| Crystal | Space group | System | Method | Result |
|---|---|---|---|---|
| K2CuAuCl6 | I4/mmm | +1.5% biaxial strain parallel to (001), zero out-of-plane strain | HSE | mean nearest-neighbor separation 2.536 Å; min. K–1NN distance 3.675 Å; maximum first-shell K–neighbour separation r_max 3.717 Å |
| AgAlS2 | P3m1 | +3% shear strain between [1-100] and [0001] | HSE | mean nearest-neighbor separation 2.406 Å; min. S–1NN distance 2.369 Å; maximum first-shell S–neighbour separation r_max 2.719 Å |
| diindium trisulfide | R-3c | +1.5% strain along the [0001] axis, no transverse cell relaxation | HSE | mean nearest-neighbor separation 2.571 Å; min. S–1NN distance 2.571 Å; maximum first-shell S–neighbour separation r_max 2.717 Å |
| Ag2PtI3Br | Amm2 | keeping the K2PtI3Br lattice | r²SCAN | mean nearest-neighbor separation 2.650 Å; average nearest-neighbor distance at the 8-coordinate Ag site 3.630 Å |